Relaxed structures from a DFT study of the reaction GeH4(g) + NH2* → NH(GeH3)* + H2(g) (exchange with a surface group; the two bonds swap partners) at a surface Ga atom on otherwise clean GaN(10-10)

They can include metastable forms and reference structures, such as a clean host or a free molecule. Learned potentials proposed many of the starting structures, and made any amorphous part.

A slab (Ga48GeH23N49), relaxed in r2SCAN+rVV10 with the first 48 atoms held:
121
Lattice="12.7076 0 0 0 10.3482 0 0 0 25" pbc="T T F"
H 0 4.658 6
H 3.177 4.658 6
H 6.354 4.658 6
H 9.531 4.658 6
H 0 9.832 6
H 3.177 9.832 6
H 6.354 9.832 6
H 9.531 9.832 6
H 0 2.281 6.529
H 3.177 2.281 6.529
H 6.354 2.281 6.529
H 9.531 2.281 6.529
H 0 7.455 6.529
H 3.177 7.455 6.529
H 6.354 7.455 6.529
H 9.531 7.455 6.529
Ga 0 0 7.483
Ga 3.177 0 7.483
Ga 6.354 0 7.483
Ga 9.531 0 7.483
N 0 1.949 7.483
N 3.177 1.949 7.483
N 6.354 1.949 7.483
N 9.531 1.949 7.483
Ga 0 5.174 7.483
Ga 3.177 5.174 7.483
Ga 6.354 5.174 7.483
Ga 9.531 5.174 7.483
N 0 7.123 7.483
N 3.177 7.123 7.483
N 6.354 7.123 7.483
N 9.531 7.123 7.483
Ga 1.589 2.587 8.4
Ga 4.765 2.587 8.4
Ga 7.942 2.587 8.4
Ga 11.119 2.587 8.4
N 1.589 4.536 8.4
N 4.765 4.536 8.4
N 7.942 4.536 8.4
N 11.119 4.536 8.4
Ga 1.589 7.761 8.4
Ga 4.765 7.761 8.4
Ga 7.942 7.761 8.4
Ga 11.119 7.761 8.4
N 1.589 9.71 8.4
N 4.765 9.71 8.4
N 7.942 9.71 8.4
N 11.119 9.71 8.4
N 1.596 1.931 10.224
N 4.764 1.922 10.21
N 7.937 1.93 10.219
N 11.117 1.926 10.225
Ga 1.587 5.129 10.244
Ga 4.765 5.141 10.231
Ga 7.945 5.129 10.242
Ga 11.118 5.132 10.25
N 1.59 7.094 10.222
N 4.767 7.101 10.221
N 7.944 7.093 10.218
N 11.118 7.097 10.223
Ga 1.589 10.315 10.245
Ga 4.766 10.31 10.243
Ga 7.943 10.314 10.243
Ga 11.118 10.308 10.247
Ga 0.003 2.584 11.108
Ga 3.2 2.569 11.137
Ga 6.335 2.568 11.131
Ga 9.522 2.582 11.114
Ga 0 7.761 11.106
Ga 3.177 7.77 11.099
Ga 6.363 7.768 11.104
Ga 9.526 7.762 11.114
N 0.002 4.522 11.172
N 3.189 4.517 11.162
N 6.341 4.516 11.156
N 9.527 4.52 11.17
N 0.001 9.697 11.164
N 3.177 9.7 11.162
N 6.355 9.698 11.156
N 9.53 9.698 11.163
N -0.001 1.908 13.003
N 3.2 1.927 12.993
N 6.335 1.922 12.97
N 9.521 1.909 13.009
Ga 3.138 5.128 13.023
Ga 6.39 5.129 13.013
N 0.005 7.076 12.999
N 3.181 7.073 12.997
N 6.359 7.074 12.983
N 9.528 7.076 12.997
Ga -0.001 5.129 13.098
Ga 9.526 5.129 13.093
Ga -0.001 10.309 13.088
Ga 3.177 10.332 13.083
Ga 6.367 10.327 13.073
Ga 9.523 10.307 13.088
Ga 1.606 2.711 13.629
Ga 11.113 2.723 13.637
Ga 1.592 7.907 13.629
Ga 4.775 7.915 13.601
Ga 11.118 7.898 13.627
Ga 7.909 2.705 13.654
Ga 7.943 7.887 13.693
N 1.597 4.51 13.904
N 4.763 4.496 13.861
N 7.928 4.511 13.901
N 11.116 4.515 13.904
N 1.593 9.695 13.89
N 4.771 9.696 13.877
N 7.938 9.692 13.89
N 11.117 9.688 13.89
Ga 4.784 2.535 13.987
H 4.776 4.809 14.832
H 8.101 7.096 15.582
N 5.05 2.073 15.763
H 4.976 1.072 15.911
H 5.709 6.744 16.007
H 4.462 2.532 16.448
Ge 7.091 6.581 16.639
H 7.389 5.132 16.947
H 7.208 7.505 17.839

A slab (Ga48GeH21N49), relaxed in r2SCAN+rVV10 with the first 48 atoms held:
119
Lattice="12.7076 0 0 0 10.3482 0 0 0 25" pbc="T T F"
H 0 4.658 6
H 3.177 4.658 6
H 6.354 4.658 6
H 9.531 4.658 6
H 0 9.832 6
H 3.177 9.832 6
H 6.354 9.832 6
H 9.531 9.832 6
H 0 2.281 6.529
H 3.177 2.281 6.529
H 6.354 2.281 6.529
H 9.531 2.281 6.529
H 0 7.455 6.529
H 3.177 7.455 6.529
H 6.354 7.455 6.529
H 9.531 7.455 6.529
Ga 0 0 7.483
Ga 3.177 0 7.483
Ga 6.354 0 7.483
Ga 9.531 0 7.483
N 0 1.949 7.483
N 3.177 1.949 7.483
N 6.354 1.949 7.483
N 9.531 1.949 7.483
Ga 0 5.174 7.483
Ga 3.177 5.174 7.483
Ga 6.354 5.174 7.483
Ga 9.531 5.174 7.483
N 0 7.123 7.483
N 3.177 7.123 7.483
N 6.354 7.123 7.483
N 9.531 7.123 7.483
Ga 1.589 2.587 8.4
Ga 4.765 2.587 8.4
Ga 7.942 2.587 8.4
Ga 11.119 2.587 8.4
N 1.589 4.536 8.4
N 4.765 4.536 8.4
N 7.942 4.536 8.4
N 11.119 4.536 8.4
Ga 1.589 7.761 8.4
Ga 4.765 7.761 8.4
Ga 7.942 7.761 8.4
Ga 11.119 7.761 8.4
N 1.589 9.71 8.4
N 4.765 9.71 8.4
N 7.942 9.71 8.4
N 11.119 9.71 8.4
N 1.597 1.931 10.225
N 4.768 1.925 10.213
N 7.94 1.929 10.216
N 11.115 1.928 10.226
Ga 1.587 5.127 10.244
Ga 4.767 5.138 10.231
Ga 7.945 5.128 10.243
Ga 11.117 5.128 10.25
N 1.589 7.094 10.221
N 4.763 7.099 10.219
N 7.942 7.094 10.22
N 11.119 7.095 10.221
Ga 1.585 10.315 10.243
Ga 4.767 10.315 10.241
Ga 7.944 10.316 10.243
Ga 11.116 10.312 10.247
Ga 0.001 2.583 11.109
Ga 3.2 2.569 11.135
Ga 6.349 2.574 11.136
Ga 9.515 2.582 11.129
Ga 3.174 7.768 11.097
Ga 6.356 7.767 11.096
Ga 9.531 7.761 11.108
Ga 12.705 7.761 11.106
N 0.003 4.521 11.169
N 3.191 4.516 11.163
N 6.34 4.521 11.155
N 9.527 4.521 11.167
N 0 9.697 11.164
N 3.176 9.699 11.159
N 6.354 9.697 11.156
N 9.529 9.697 11.166
N 0.002 1.906 13.004
N 3.193 1.923 12.999
N 6.352 1.934 12.96
N 9.522 1.909 13.011
Ga 3.141 5.126 13.025
Ga 6.405 5.119 13.018
N 0 7.075 12.998
N 3.179 7.071 12.995
N 6.349 7.069 12.989
N 9.528 7.074 12.995
Ga 9.516 5.12 13.094
Ga 12.704 5.127 13.095
Ga 3.168 10.325 13.073
Ga 6.361 10.341 13.066
Ga 9.527 10.313 13.093
Ga 12.704 10.307 13.09
Ga 1.6 2.714 13.639
Ga 11.114 2.721 13.637
Ga 1.587 7.901 13.629
Ga 4.768 7.92 13.595
Ga 7.939 7.899 13.625
Ga 11.115 7.896 13.633
Ga 7.926 2.675 13.772
Ga 4.779 2.533 13.938
N 1.597 4.514 13.899
N 4.769 4.488 13.871
N 7.93 4.515 13.902
N 11.116 4.513 13.896
N 1.591 9.689 13.889
N 4.766 9.7 13.876
N 7.932 9.687 13.889
N 11.117 9.686 13.895
H 4.763 4.794 14.845
H 7.749 2.015 15.492
H 4.733 0.92 15.686
N 4.918 1.924 15.724
Ge 6.503 2.182 16.541
H 6.677 3.626 16.984
H 6.826 1.144 17.605
